{"compound": "gallium(III) nitride (GaN)", "system": "Ir(Ga) center, net magnetization 2 μB (q = 0), 3 μB (q = -1)", "method": "DD-r2SCAN + one-dimensional multiphonon theory with HSE06 coupling", "remark": "such values missed their lab check badly, and real capture can be far faster", "direct multiphonon capture cross-section at 300 K (electron capture at charge 0) [cm²]": 1.7e-15}
{"compound": "monoclinic hafnia", "system": "P(O) center, 3-coordinate O site, mean O–Hf bond length 2.08 Å, spin-only moments 0 μB (charge +5) and 1 μB (charge +4), charge +4 in a higher-lying local minimum", "method": "DD-r2SCAN + one-dimensional multiphonon theory with HSE06 coupling", "remark": "it has rearranged away from the named sites; one charge is never the lowest (negative U); other routes probably dominate; such values missed their lab check badly, and real capture can be far faster", "direct multiphonon capture cross-section at 300 K (electron capture at charge +5) [cm²]": 2.4e-21}
{"compound": "β-silicon nitride", "system": "V(N) center, 3-coordinate N site, mean N–Si bond length 1.74 Å, spin-only moments 0 μB (charge -1) and 1 μB (charge -2), charge -2 in a higher-lying local minimum", "method": "HSE06 + one-dimensional multiphonon theory", "remark": "such values missed their lab check badly, and real capture can be far faster", "direct multiphonon capture cross-section at 300 K (electron capture at charge -1) [cm²]": 6.8e-19, "direct multiphonon capture cross-section at 150 K (electron capture at charge -1) [cm²]": 1.1e-19, "direct multiphonon capture cross-section at 450 K (electron capture at charge -1) [cm²]": 1.5e-18, "direct multiphonon capture coefficient at 300 K (electron capture at charge -1) [cm³/s]": 9.4e-12, "activation energy of the capture cross-section near 300 K (electron capture at charge -1) [eV]": 0.06}
{"compound": "IGZO (InGaZnO4)", "space_group": "P2/m", "system": "F(i)–H(i) complex, ordered cations, spin moment of 2 μB in the +2 charge state and 1 μB in the +1 charge state", "method": "HISS + one-dimensional multiphonon theory with HSE06 coupling", "remark": "the same atoms are lower as another defect; such values missed their lab check badly, and real capture can be far faster", "direct multiphonon capture cross-section at 300 K (hole capture at charge +1) [cm²]": 3.6e-20}
{"compound": "corundum (aluminum oxide)", "system": "P(Al) center, net magnetization 1 μB (q = -1), 0 μB (q = -2)", "method": "HISS + one-dimensional multiphonon theory with HSE06 coupling", "remark": "such values missed their lab check badly, and real capture can be far faster", "direct multiphonon capture cross-section at 300 K (electron capture at charge -1) [cm²]": 4.7e-19}
{"compound": "diamond cubic Si", "space_group": "Fd-3m", "system": "Te on Si's site, net spin 1 μB at charge +1 and 0 μB at charge 0", "method": "HSE06 + one-dimensional multiphonon theory", "remark": "from an extrapolated curve; other routes probably dominate; such values missed their lab check badly, and real capture can be far faster", "direct multiphonon capture cross-section at 300 K (electron capture at charge +1) [cm²]": 4.5e-15, "direct multiphonon capture cross-section at 150 K (electron capture at charge +1) [cm²]": 5.5e-15, "direct multiphonon capture cross-section at 450 K (electron capture at charge +1) [cm²]": 4.7e-15, "direct multiphonon capture coefficient at 300 K (electron capture at charge +1) [cm³/s]": 9.2e-08, "activation energy of the capture cross-section near 300 K (electron capture at charge +1) [eV]": 0.00}
{"compound": "4H-silicon carbide", "system": "Fe(i) center, N↑ − N↓ equivalent to 0 μB at q = +2 and 1 μB at q = +1, higher-lying local minimum at q = +1", "method": "DD-r2SCAN + one-dimensional multiphonon theory with HSE06 coupling", "remark": "a lower electronic state was found; such values missed their lab check badly, and real capture can be far faster", "direct multiphonon capture cross-section at 300 K (hole capture at charge +1) [cm²]": 1.9e-21}
{"compound": "α-quartz silicon dioxide", "system": "C(O)–H(i) complex, net magnetization 0 μB (q = +1), 1 μB (q = 0)", "method": "HSE06 + one-dimensional multiphonon theory", "remark": "such values missed their lab check badly, and real capture can be far faster", "direct multiphonon capture cross-section at 300 K (hole capture at charge 0) [cm²]": 3e-17, "direct multiphonon capture cross-section at 150 K (hole capture at charge 0) [cm²]": 3.6e-17, "direct multiphonon capture cross-section at 450 K (hole capture at charge 0) [cm²]": 3e-17, "direct multiphonon capture coefficient at 300 K (hole capture at charge 0) [cm³/s]": 1.7e-10, "activation energy of the capture cross-section near 300 K (hole capture at charge 0) [eV]": 0.00}
{"compound": "zinc(II) oxide (ZnO)", "system": "N(O) center, net magnetization 2 μB (q = +3), 1 μB (q = +2)", "method": "DD-r2SCAN + one-dimensional multiphonon theory with HSE06 coupling", "remark": "one charge is never the lowest (negative U); the repulsion is overstated; such values missed their lab check badly, and real capture can be far faster", "direct multiphonon capture cross-section at 300 K (hole capture at charge +2) [cm²]": 2.1e-20}
{"compound": "zinc blende SiGe", "space_group": "F-43m", "system": "H(i) center, ordered-alloy cell, spin magnetization 0 μB with defect charge +1 and 1 μB with defect charge 0, defect charge 0 taken in a metastable atomic arrangement", "method": "HSE06 + one-dimensional multiphonon theory", "remark": "one charge is never the lowest (negative U); from an extrapolated curve; other routes probably dominate; such values missed their lab check badly, and real capture can be far faster", "direct multiphonon capture cross-section at 300 K (electron capture at charge +1) [cm²]": 2.9e-15, "direct multiphonon capture cross-section at 150 K (electron capture at charge +1) [cm²]": 1.1e-15, "direct multiphonon capture cross-section at 450 K (electron capture at charge +1) [cm²]": 6.1e-15, "direct multiphonon capture coefficient at 300 K (electron capture at charge +1) [cm³/s]": 5.9e-08, "activation energy of the capture cross-section near 300 K (electron capture at charge +1) [eV]": 0.05}
{"compound": "monoclinic zirconium dioxide", "space_group": "P21/c", "system": "Rh(Zr) center, net magnetization 1 μB (q = -2), 0 μB (q = -3)", "method": "HISS + one-dimensional multiphonon theory with HSE06 coupling", "remark": "one charge is never the lowest (negative U); such values missed their lab check badly, and real capture can be far faster", "direct multiphonon capture cross-section at 300 K (electron capture at charge -2) [cm²]": 9.2e-21}
{"compound": "CuAu-I ordered InGaAs2", "space_group": "P-4m2", "system": "Nb on Ga's site, net spin 1 μB at charge +1 and 2 μB at charge 0", "method": "HISS + one-dimensional multiphonon theory with HSE06 coupling", "remark": "other routes probably dominate; depends on where the coupling is taken; such values missed their lab check badly, and real capture can be far faster", "direct multiphonon capture cross-section at 300 K (hole capture at charge 0) [cm²]": 4e-19}
{"compound": "hexagonal La2O3", "space_group": "P-3m1", "system": "Mn on La's site, net spin 3 μB at charge +1 and 4 μB at charge 0, in a metastable form at charge 0", "method": "r2SCAN + one-dimensional multiphonon theory with HSE06 coupling", "remark": "one charge is never the lowest (negative U); from an extrapolated curve; other routes probably dominate; such values missed their lab check badly, and real capture can be far faster", "direct multiphonon capture cross-section at 300 K (electron capture at charge +1) [cm²]": 9.5e-19}
{"compound": "HfZrO4", "space_group": "Pc", "system": "Pt on Hf's site, net spin 1 μB at charge +1 and 0 μB at charge 0", "method": "HSE06 + one-dimensional multiphonon theory", "remark": "the host also self-traps holes; from an extrapolated curve; such values missed their lab check badly, and real capture can be far faster", "direct multiphonon capture cross-section at 300 K (hole capture at charge 0) [cm²]": 9.9e-15, "direct multiphonon capture cross-section at 150 K (hole capture at charge 0) [cm²]": 1.5e-14, "direct multiphonon capture cross-section at 450 K (hole capture at charge 0) [cm²]": 7.5e-15, "direct multiphonon capture coefficient at 300 K (hole capture at charge 0) [cm³/s]": 7.3e-08, "activation energy of the capture cross-section near 300 K (hole capture at charge 0) [eV]": -0.02}
{"compound": "HfSiO4", "space_group": "I41/amd", "system": "vacancy of Hf, net spin 1 μB at charge -1 and 0 μB at charge -2", "method": "r2SCAN + one-dimensional multiphonon theory with HSE06 coupling", "remark": "one charge is never the lowest (negative U); from an extrapolated curve; near or past the s-wave limit, so it only shows fast capture; such values missed their lab check badly, and real capture can be far faster", "direct multiphonon capture cross-section at 300 K (hole capture at charge -2) [cm²]": 4.8e-13}
{"compound": "bixbyite indium(III) oxide", "space_group": "Ia-3", "system": "Fe(In) center, 6-coordinate In site, mean In–O bond length 2.18 Å, spin-only moments 3 μB (charge +2) and 4 μB (charge +1), charge +1 in a higher-lying local minimum", "method": "HISS + one-dimensional multiphonon theory with HSE06 coupling", "remark": "a lower electronic state was found; the host also self-traps holes; the repulsion is overstated; such values missed their lab check badly, and real capture can be far faster", "direct multiphonon capture cross-section at 300 K (hole capture at charge +1) [cm²]": 2.8e-21}